Calculated properties

Crystal & System & Theory & Remark & Result \\
\hline
the reaction Ta(CH3O)(NH)* → Ta(CH3O)* + NH* on N-terminated ε-TaN(10-11) & - & RPBE//rev-vdW-DF2 & this method puts whole depositions too far uphill & Δ_rE for separately adsorbed species 0.28 eV \\
bare (111) face of copper & reaction Hf(NEtMe)4 → Hf(NEtMe)3* + NEtMe* (Hf(NEtMe)4 = tetrakis(ethylmethylamido)hafnium) at a full inhibitor layer of 3-hexyne (bound by hexyne → C6H9* + ½ H2; 2.7 per nm²), slab cell with a surface area of 1.48 nm² & rev-vdW-DF2//r2SCAN+rVV10 & not checked against measurements & reaction energy to the adsorbed products, relative to the separated reactants 1.25 eV \\
vitreous AlN & reaction Al-N + H2 → Al-H + H-N of one molecule with one Al-N bond, one Al–N bond (2.09 Å, chosen for a low saddle-point energy), Al under attack 4-fold coordinated by N, leaving N 4-fold by Al at 107°, 107° and 130° to the bond & PBE0-D3(BJ) on r2SCAN+rVV10 geometries & the same calculation in r2SCAN+rVV10 missed its lab check on reaction energies; a learned potential made the glass; other bonds change too; the search is unsure in glasses with a metal; the molecule falls apart with no barrier & reaction energy relative to the gas-phase molecule and the pristine glass (negative = exothermic) -0.28 eV \\
COH* → OH* + C* on Mo(110) & - & optB88-vdW//rev-vdW-DF2 & not checked against measurements & Δ_rE for separately adsorbed species -1.47 eV \\
reaction AlH(Me-amd)* → Al(Me-amd)* + H* on Al/Ir-terminated IrAl(110) & Me-amd: N,N'-dimethylacetamidinate & RPBE//rev-vdW-DF2 & this method puts whole depositions too far uphill; a bond is so stretched that an adsorbate may be little more than its pieces & Δ_rE for separately adsorbed species -0.03 eV \\
amorphous Si3N4 with surface densities of 4.3 NH2 and 4.3 NH per nm² & reaction N-H* + Ru(EtCp)2 → N-Ru(EtCp)* + EtCpH (Ru(EtCp)2 = bis(ethylcyclopentadienyl)ruthenium) at a full inhibitor layer of acetic acid (bound by AcOH + NH2* → C2H3O2* + NH3; 4.3 per nm²), less one molecule per cell,, slab cell with a surface area of 1.16 nm² & optB88-vdW//r2SCAN+rVV10 & not checked against measurements; its edge-sharing tetrahedra may be unusually reactive; one patch of a glass that a learned potential made; the slab has a lower form & reaction energy to the adsorbed products, relative to the separated reactants 0.88 eV \\
dissociation of adsorbed Cp into cyclo[CCHCHCHCH]* and H* on the Al/Sc-terminated Al3Sc(111) surface & - & rev-vdW-DF2 & not checked against measurements & Δ_rE for separately adsorbed species 0.12 eV \\
dissociation of adsorbed CH3C(CH)CHC(CH2)CH3 into adsorbed CH3C(C)CHC(CH2)CH3 and H on Ru(0001) & - & r2SCAN+rVV10//rev-vdW-DF2 & not checked against measurements & Δ_rE for separately adsorbed species -0.47 eV \\
the reaction CH3CHCH* → CH3CCH* + H* on Co/Si-terminated CoSi2(110) & - & r2SCAN+rVV10//rev-vdW-DF2 & not checked against measurements & Δ_rE for separately adsorbed species -0.06 eV \\
hydrogenated a-SiCN containing 39 atom % H (Si36N22C28H54 supercell) & reaction Si-N + HCl → Si-Cl + H-N of one molecule with one Si-N bond, site-averaged over 3 representative bonds & PBE0-D3(BJ) on r2SCAN+rVV10 geometries & the same calculation in r2SCAN+rVV10 missed its lab check on reaction energies; the glass is a bond-switching model; many such bonds gave no path & reaction energy relative to the gas-phase molecule and the pristine glass (negative = exothermic) -0.62 eV \\
dissociation of adsorbed RhH(PF3)2 into adsorbed Rh(PF3)2 and H on Rh(111) & - & rev-vdW-DF2 & this method puts whole depositions too far uphill; a bond is so stretched that an adsorbate may be little more than its pieces; a ligand is bound by another atom than usual & Δ_rE for separately adsorbed species 0.05 eV \\
Co(0001) with a terrace Cl coverage of 4.8 nm⁻² & etch step *CoCl2 + *Cl → CoCl3(g) (the Co is an adatom, and takes Cl from the terrace), A = 0.84 nm² per surface cell & RPBE//r2SCAN+rVV10 & not checked against measurements & ΔE_r for forming the adsorbed products, before they desorb 0.10 eV \\
amorphous SiO2 with 4.1 OH per 100 Å² of surface & reaction [C4H10O3P]* + Mo(CO)6 → [C4H10O3P]Mo(CO)5* + CO at a full inhibitor layer of butylphosphonic acid (bound by BuPO3H2 + OH* → PC4H10O3* + H2O; 3.4 per nm²), slab cell with a surface area of 1.45 nm² & rev-vdW-DF2//r2SCAN+rVV10 & not checked against measurements; one patch of a glass that a learned potential made; the separated products may be too high; the slab has a lower form & reaction energy including product desorption, relative to the separated reactants 0.67 eV \\
dissociation of SiHN(C(CH3)(NCH3))(CH3)* into Me-amd* and SiH* on Si-terminated NiSi2(111) & Me-amd: N,N'-dimethylacetamidinate & RPBE//rev-vdW-DF2 & not checked against measurements & Δ_rE for separately adsorbed species -0.15 eV \\
TiBr4* → TiBr3* + Br* on Si-terminated TiSi(210) (b < c < a) & - & optB88-vdW//rev-vdW-DF2 & this method puts whole depositions too far uphill & Δ_rE for separately adsorbed species -0.29 eV \\
splitting of Al(CH2CHCH2)(CH3)* into Al(CH2CHCH2)* + CH3* on the mixed aluminum/rhodium-terminated RhAl(110) surface & - & optB88-vdW//rev-vdW-DF2 & this method puts whole depositions too far uphill & Δ_rE for separately adsorbed species 0.43 eV \\